First-principles data

| compound | space group | lab value | functional | result |
|---|---|---|---|---|
| LiMgAlF₆ | R3 | - | HSE | calculated energy band gap 10.28 eV |
| NaAgF₄ | C2/m | - | AFQMC on cohesion (with the RPA's size correction) | E_coh (AFQMC) 2.93 eV/atom; relative correlation contribution to the cohesive energy 49 % |
| Ca₂SiSe₄ | Fd3̄m | - | r²SCAN+rVV10 | net magnetization 0.00 μ_B/atom |
| β-brass (CuZn) | Pm3̄m | density = 8.32 g/cm³ (zhanghengite, calculated from X-ray cell) | r²SCAN | ρ_calc 8.61 g cm⁻³; cohesive energy 2.79 eV/atom; total DOS at the Fermi energy 0.232 per eV per atom |
| Cs2OsO4 | P63/mcm | - | r²SCAN | largest atomic magnetic moment 0.58 Bohr magnetons; spontaneous magnetization 0.00 T; FM stabilisation energy against the most favourable competing order -133 meV per magnetic atom |
| Cs2ThF6 | I4/mmm | - | HSE | calculated energy band gap 7.50 eV |
| LiCrB₂O₅ | P1̄ | - | r²SCAN+U | volume per atom 9.2 Å³/atom |
| Mn₂O₃(OH) | Pm | - | r²SCAN+U | calculated minimum direct band gap 1.52 eV |
| Na₅Fe₆Ge₂As₄ | Cm | - | r²SCAN | ρ_calc 4.41 g cm⁻³; ΔE vs. competing phases 112 meV atom⁻¹; cohesive energy 3.32 eV/atom; total DOS at the Fermi energy 0.22 per eV per atom |
| EuZr(BO₃)₂ | P3̄1c | - | r²SCAN | ΔEf -3.13 eV/atom |
| BaSr2Mn6N6 | R-3 | - | r²SCAN+rVV10 | ΔEf -0.67 eV/atom |
| RbMnSb | P4/nmm | - | r²SCAN+rVV10 | ΔEf -0.52 eV/atom |